DFT results

With GGA-PBE, we obtain for Cu a D(E) averaged from about 0.2 eV below to about 0.2 eV above EF of 0.298 states/eV per atom and a mean Fermi velocity ⟨vF⟩ of 10.91 10⁵ m/s. Calculations on the neutral Te self-interstitial (Te_i) in triclinic CdHg5Te6 in P1, #1 (24-site supercell) with GGA-PBEsol yield a maximum atomic displacement in the host lattice of 1.282 angstrom. Calculations on Bi substituting for Se (Bi_Se) (site 4 of 4) in trigonal ordered In0.25Ga0.75Se in P3m1, #156 (substitution level 1/16) with HSE (remark: doubtful) yield a total magnetization of the cell of 0.500 μ_B and a maximum local spin moment of 0.222 μ_B. With GGA-PBEsol, we obtain for rhombohedral COTi2 in R-3m, #166 a formation energy from the elements of -1.9 eV atom⁻¹. With GGA-PBEsol, we obtain for a (11-20)-oriented surface of hexagonal BBeTi in P-6m2, #187 (d_slab = 9.8 Å) a D(E) averaged from about 0.2 eV below to about 0.2 eV above EF of 0.585 states/eV per atom. Calculations on a (001)-oriented surface of C11b NbSi2 (d_slab = 8.2 Å) with PW91 yield a D(E) averaged from about 0.2 eV below to about 0.2 eV above EF of 0.363 states/eV per atom. Calculations on Se substituting for Sb (Se_Sb) (next to 1 Cd and 3 Sn) in rhombohedral CdSb2Sn in R3m, #160 (substitution level 1/14) with PBE+D3 yield a D(E) averaged from about 0.4 eV below to about 0.4 eV above EF of 0.283 states/eV per atom. Calculations on Br substituting for Se (next to 1 Pt and 2 Sn) in SnPtS2Se2 in Pm (1 in 8) with PBE+D3(BJ) yield a cell length a of 5.414 angstrom, a b-axis lattice constant of 3.722 angstrom, a c lattice constant of 6.405 angstrom, a mean dopant-site bond length (CN = 3) of 2.858 angstrom and a ΔV_atom/V_atom of 0.796 %. With GGA-PBEsol, we obtain for a (110)-oriented surface of cubic CaHfIrZn in F-43m, #216 (d_slab = 4.7 Å) a surface formation energy of 0.8 J m⁻². Calculations on the (110) surface of tetragonal SiS2 in I-42d (13.3 Å film) with GGA-PBEsol (remark: doubtful: it includes the strain energy of another functional's geometry) yield a surface formation energy of 0.8 J m⁻². Calculations on a (100) thin film of Ga2O3 (slab thickness of about 12 Å) with GGA-PBE yield an ionisation energy of 7.0 eV. With SCAN, we obtain for tetragonal ordered Hf0.5Zr0.25Ti0.25O2 in I-4, #82 an electron effective mass of 2.86 m_0. Calculations on a (010)-oriented surface of monoclinic La4OS5 in Cm, #8 (d_slab = 6.4 Å) with PBE+D3(BJ) yield a CBM depth below vacuum of 2.4 eV. Calculations on Ru3RhAl4 in Im-3m with PET-MAD-S 1.6 (machine-learned potential) yield a modulus of rigidity (Hill average) of 114.6 GPa, a VRH-averaged elastic modulus E of 288.7 GPa, a highest phonon frequency at q = 0 for the cell used in the calculation of 356.2 1/cm, an E_mix (ref. RhAl and RuAl, both Pm-3m) of -30.50 meV per atom, a Poisson's ratio from the Hill-averaged bulk and shear moduli of 0.260 and a longitudinal sound velocity vl (polycrystalline) of 6.620 km/s. With GGA-PBEsol, we obtain for monoclinic AlAs2Ga2Sb in C2, #5 an average nearest-neighbor distance around Sb (CN = 4) of 2.618 angstrom. Calculations on a (110)-oriented surface of CsCl-type CsH in Pm-3m, #221 (d_slab = 5.4 Å) with HSE yield a CBM depth below vacuum of 0.7 eV. With GGA-PBEsol, we obtain for MnW in Pm-3m (remark: doubtful) a ΔH_mix from the Im-3m end members W and Mn of 64.42 meV per atom. As measured, NiO (Fm-3m) has a formation enthalpy of -244.35 kJ/mol (298 K). With r²SCAN, we obtain for tetragonal NiO in P4_2/mmc, #131 (remark: doubtful: it includes the strain energy of another functional's geometry) a formation energy from the elements of -1.1 eV atom⁻¹. Calculations on a (0001)-oriented surface of hcp Cd (d_slab = 22.6 Å) with PBEsol+SOC yield a D(E) averaged from about 0.2 eV below to about 0.2 eV above EF of 0.215 states/eV per atom. Calculations on monoclinic ordered Ga0.25Al0.75As in Pm, #6 with PET-MAD-S 1.6 (machine-learned potential) yield an elastic-constant Debye temperature TD of 363.3 K. Calculations on a sheet of BN in P-6m2 (2 layers) with vdW-DF-cx yield a cleaving energy of 0.6 J m⁻². Calculations on triclinic ordered In0.5Ga0.5Al2ScO6 in P-1, #2 with MACE-MPA-0 (machine-learned potential) yield a volume per atom of 11 Å^3/atom. With MACE-MPA-0 (machine-learned potential), we obtain for an ultrathin sheet of FISr a mean in-plane stiffness (2D Young's modulus) of 43.46 N/m. Calculations on cubic ordered Sn0.375Si0.125Ge0.5 in P-43m, #215 with GFN1-xTB (tight binding) yield a S-wave velocity of the polycrystalline material of 2.128 km/s and an elastic-constant Debye temperature TD of 238.2 K. With MACE-MPA-0 (machine-learned potential), we obtain for orthorhombic CHfSiZr in Pmc2_1, #26 a modulus of rigidity (Hill average) of 81.85 GPa, a VRH-averaged elastic modulus E of 209.0 GPa, a highest phonon frequency at q = 0 for the cell used in the calculation of 373.1 1/cm, a Poisson's ratio from the Hill-averaged bulk and shear moduli of 0.277, a longitudinal sound velocity vl (polycrystalline) of 5.460 km/s and a S-wave velocity of the polycrystalline material of 3.032 km/s. Calculations on vanadium substituting for Ti in rhombohedral C2TaTi in R-3m, #166 (substitution level 1/7) with GGA-PBE yield a D(E) averaged from about 0.4 eV below to about 0.4 eV above EF of 0.316 states/eV per atom. Calculations on the (001) surface of Al2Si2O7 in C2/c (4.4 Å film) with GGA-PBEsol yield a nearest-neighbor distance averaged over all atoms of 1.631 angstrom, a vertical distance between the film's topmost and bottommost nuclei of 3.492 angstrom and a shortest interatomic contact of 1.607 angstrom. Calculations on SnSiGe2 in P-4m2 with PBE+SOC (remark: doubtful: it includes the strain energy of another functional's geometry) yield an E_mix (ref. SiGe and SnGe, both F-43m) of 47.68 meV per atom. Calculations on a sheet of Bi2S3 in R-3m (3 layers) with rev-vdW-DF2 yield a cleaving energy of 0.3 J m⁻². With GGA-PBE, we obtain for monoclinic AlO3Sc in C2/m, #12 an average nearest-neighbor distance around Al (CN = 6) of 1.974 angstrom. Calculations on a (10-10)-oriented surface of rhombohedral CoMn in R-3m, #166 (d_slab = 4.2 Å) with GGA-PBEsol (remark: doubtful) yield a surface formation energy of 3.4 J m⁻². Calculations on a (100)-oriented surface of tetragonal AgCo3 in I4/mmm, #139 (d_slab = 3.7 Å) with GGA-PBE yield a net spin moment of 1.3 Bohr magnetons per atom.